LDA (VWN) run on Ni2RhTa [P4/mmm, tetragonal] finished: D(E) averaged from about 0.2 eV below to about 0.2 eV above E_F = 0.369 states/eV per atom, mean carrier speed at the Fermi energy = 2.481 10⁵ m/s
DFT (PBEsol) run on InGaNAs [Pmn21, orthorhombic], (001) plane strained biaxially by -3% finished: D(E) averaged from about 0.2 eV below to about 0.2 eV above E_F = 0.036 states/eV per atom, elastic strain energy = 13.37 meV atom⁻¹, mean biaxial stress (tension positive) = -3.934 GPa
HSEsol run on Ir8Mn [I4/mmm, tetragonal] finished: D(E) averaged from about 0.2 eV below to about 0.2 eV above E_F = 0.535 states/eV per atom, electron spin polarization in an energy window around E_F = -3.14 %, maximum local spin moment = 3.849 μ_B
HSE06 hybrid DFT run on PdAuIn2 [P4/mmm], on the lattice of PdNiIn2 finished: D(E) averaged from about 0.2 eV below to about 0.2 eV above E_F = 0.188 states/eV per atom, mean carrier speed at the Fermi energy = 12.58 10⁵ m/s
r2SCAN meta-GGA run on ScAuGe [P63mc], +1% uniaxial strain along [11-20] finished: D(E) averaged from about 0.2 eV below to about 0.2 eV above E_F = 0.313 states/eV per atom, elastic strain energy = 0.730 meV atom⁻¹, stress along the uniaxial loading direction (positive for tension) = 1.256 GPa
r2SCAN meta-GGA run on AlAgZr2 [P4/mmm, tetragonal], +1.5% uniaxial deformation along [110] (remark: doubtful: the average over energy may be far from the value at the Fermi level itself, and can even change the other way) finished: D(E) averaged from about 0.2 eV below to about 0.2 eV above E_F = 0.799 states/eV per atom
HSE06 hybrid DFT run on ZnAuZr2 [Pmm2, orthorhombic] finished: D(E) averaged from about 0.2 eV below to about 0.2 eV above E_F = 0.721 states/eV per atom, mean carrier speed at the Fermi energy = 3.453 10⁵ m/s
MS-B86bl run on RuIrW2 [I4/mmm, tetragonal], cell parameters taken from W2IrCo finished: D(E) averaged from about 0.2 eV below to about 0.2 eV above E_F = 0.688 states/eV per atom, mean carrier speed at the Fermi energy = 6.737 10⁵ m/s
TM run on Hf2CSe [R3m, rhombohedral] finished: D(E) averaged from about 0.2 eV below to about 0.2 eV above E_F = 0.121 states/eV per atom
DFT-LDA run on AlNiRuHf [F-43m, cubic] finished: D(E) averaged from about 0.2 eV below to about 0.2 eV above E_F = 0.642 states/eV per atom, mean carrier speed at the Fermi energy = 4.107 10⁵ m/s
DFT-LDA run on InTi4GeN2 [P-6m2, hexagonal] finished: D(E) averaged from about 0.2 eV below to about 0.2 eV above E_F = 0.530 states/eV per atom
r2SCAN meta-GGA run on Al5Ga [P-6m2, hexagonal] finished: D(E) averaged from about 0.2 eV below to about 0.2 eV above E_F = 0.348 states/eV per atom, Drude ħω_p (rms average over x, y and z) = 11.76 eV, ħω_p,ab = 11.30 eV, bare c-axis plasma frequency ω_p,c = 12.61 eV, ρ × λ (directional average) = 5.463 10⁻¹⁶ Ω m², basal-plane resistivity scaling figure of merit (ρ_0λ) = 5.837 10⁻¹⁶ Ω m²
TM run on Zn2PdPt3Y2 [P3m1, trigonal] finished: D(E) averaged from about 0.2 eV below to about 0.2 eV above E_F = 0.407 states/eV per atom
LAK run on Co2ZrP2 [P-3m1, trigonal], +1% uniaxial deformation along [11-20] finished: D(E) averaged from about 0.2 eV below to about 0.2 eV above E_F = 0.815 states/eV per atom
HSE12s run on Ti3Pd5 [P4/mmm], -1.6% biaxial strain in the (110) plane (remark: doubtful: the k-mesh, or the interpolation on it, may be too coarse) finished: D(E) averaged from about 0.2 eV below to about 0.2 eV above E_F = 0.413 states/eV per atom
TM run on CoNbTiSi2 [I-4m2, tetragonal], external pressure of 2.5 GPa finished: D(E) averaged from about 0.2 eV below to about 0.2 eV above E_F = 0.724 states/eV per atom, electron spin polarization in an energy window around E_F = 6.58 %, maximum local spin moment = 1.232 μ_B